TaPtSi [P-62m, #189] | r2SCAN meta-GGA | field gradient Vzz (Pt): 11.4 ×10²¹ V/m² | field gradient's asymmetry (Pt): 0.42
hexagonal CuS(0001) on a hexagonal Al5C3N(0001) substrate | r2SCAN+rVV10 | shortest distance across: 2.11 Å | interface dipole: 1.43 eV
CuScHfSe4 [Imma, #74], manganese substitutional on hafnium, under the most favorable growth conditions for the defect | r2SCAN with HSE06 band edges | formation energy with Fermi level at valence band top (charge 0): 0.45 eV | formation energy with Fermi level at valence band top (charge -1): 0.77 eV | formation energy with Fermi level at valence band top (charge -2): 1.26 eV
Cs2Cu2F7 [C2/m, #12] | r2SCAN shifted to the HSE06 gap | refractive index at 589 nm: 1.17
P-62m TaN(11-20) on I4/mmm SrGa4(112) | r2SCAN+rVV10 | contact potential: 1.27 eV
monoclinic ZrO2 [P21/c], Ta on Zr's site | r2SCAN with HSE06 band edges | transition level above valence band (+1/0): 4.33 eV
cubic GaSb(100) on a tetragonal InGaSb2(001) [zincblende (100)] substrate, lattice match 4 | r2SCAN+rVV10 | work of separation: 1.70 J/m²
SrMg11Au [C2/m, #12] | r2SCAN meta-GGA | field gradient Vzz (Au): -2.47 ×10²¹ V/m² | field gradient's asymmetry (Au): 0.16
LaRuSbO6 [P312, #149] | r2SCAN meta-GGA | net magnetic moment: 0.0 μB/atom
HfNiRhAu [Pmmm, #47] | r2SCAN meta-GGA | field gradient Vzz (Hf): -3.13 ×10²¹ V/m² | field gradient's asymmetry (Hf): 0.49 | quadrupole coupling size (Hf): 255 MHz | highest NQR line (Hf): 53.3 MHz
Ba6Au2N [P21/c], 197Au Mössbauer spectrum | r2SCAN meta-GGA | quadrupole splitting (Au): 1.67 mm/s | field gradient Vzz (Au): 14.8 ×10²¹ V/m² | field gradient's asymmetry (Au): 0.62
K2CuIn3Se6 [C2/c, #15], after r2SCAN+rVV10 structural relaxation | G0W0 from r2SCAN | theoretical least direct gap: 2.09 eV
cubic CeO2(110) on a cubic Cu3TaSe4(110) substrate | r2SCAN+rVV10 | work of separation: 0.79 J/m² | interface dipole: -2.68 eV
Cs3NaIrO6 [R-3c, #167] | r2SCAN meta-GGA | sizes of spin moments (with spin-orbit coupling, Ir): 0.22 μB
Zr2MnNi9 [P4/mmm, #123] | r2SCAN + SOC | magnetic anisotropy constant: -0.067 MJ/m³ | magnetic anisotropy energy: -0.031 meV per magnetic atom
HgGaCl [P-1, #2] | r2SCAN+rVV10 | formation energy: -0.5 eV/atom
BaYAuTe3 [Pnma, #62] | r2SCAN+rVV10 | field gradient Vzz (Au): -5.20 ×10²¹ V/m² | field gradient's asymmetry (Au): 0.17 | quadrupole coupling size (Au): 68.7 MHz | highest NQR line (Au): 34.5 MHz
Cu3Co4ZrO12 [Im-3, #204] | HSE06 hybrid DFT | theoretical band gap: 0.7 eV
cubic RbCaF3(100) on a sillenite Bi12GeO20(100) substrate | r2SCAN+rVV10 | work of separation: 0.57 J/m² | interface dipole: 0.07 eV
Mg3(BO3)F3 [P63/m], holes | HSE06 + SOC (remark: The holes are so heavy that they may hop rather than move in bands, which the calculation assumes) | Seebeck coefficient at 900 K (doping 1e+18 per cm³): 961 μV/K | Seebeck coefficient at 900 K (doping 1e+19 per cm³): 762 μV/K | Seebeck coefficient at 900 K (doping 1e+20 per cm³): 564 μV/K | Seebeck coefficient at 900 K (doping 1e+21 per cm³): 364 μV/K
PdPt [Pmmn] | r2SCAN meta-GGA | field gradient's asymmetry (Pd): 0.04 | field gradient Vzz (Pt): 1.09 ×10²¹ V/m² | field gradient's asymmetry (Pt): 0.06
hcp Dy | PBE0 (remark: 4f moments left out) | spin moment of Dy: 0.40 μB; vs observed: ordered moment = 9.5 μB (for Dy, same in ferromagnetic and helical states, neutron diffraction)
FePd3Pt12 [P4/mmm, #123] | r2SCAN + SOC | magnetic anisotropy constant: -0.86 MJ/m³ | magnetic anisotropy energy: -1.3 meV per magnetic atom
PtAu2Sn2Ge2 [C2/m, #12], gold-197 Mössbauer spectra | r2SCAN meta-GGA | quadrupole splitting (Au): 0.88 mm/s | field gradient Vzz (Au): 8.23 ×10²¹ V/m² | field gradient's asymmetry (Au): 0.13